| Crystal | Symmetry | System | Method | Result |
|---|---|---|---|---|
| AgCrO3F | C2/m | - | PET-OMat-S+D3(BJ) (machine-learned potential) | volume 14.8 Å³/atom |
| NiAu₂Sb₆ | P3̄1m, trigonal | neutral xenon in an interstitial position (Xeᵢ), cell size N_atoms = 27 | DFT (PBEsol) | density of states within about 0.4 eV of the Fermi level 0.440 states/eV per atom |
| InAl4BP6 | Cm | - | HSE06 hybrid DFT | density 2.949 g/cm³; mean distance to the nearest neighbour 2.247 Å; lattice constant a 19.88 Å; lattice constant b 3.800 Å; lattice constant c 6.632 Å; β of the conventional cell 109.4 ° |
| ScVAu₄ | P4/mmm, tetragonal | (110) slab, 9.7 Å thick film | r2SCAN meta-GGA | net magnetic moment 0.42 μB/atom |
| UReB₄ | Cmmm, orthorhombic | - | LDA+SOC | density of states within about 0.4 eV of the Fermi level 0.669 states/eV per atom |
| Pd₈Si₂S | C2/m, monoclinic | (110) slab, 11.5 Å thick film | r2SCAN meta-GGA | mean distance to the nearest neighbour 2.370 Å; distance between the film's outermost nuclei 10.91 Å; shortest distance between two atoms 2.281 Å |
| ScHfPt₄Si₂ | Amm2, orthorhombic | - | r2SCAN meta-GGA | formation energy -1.17 eV/atom |
| MgY₂S₃ | I4/mmm, tetragonal | (001) slab, 8.2 Å thick film | HSE06 hybrid DFT | calculated band gap 0.00 eV |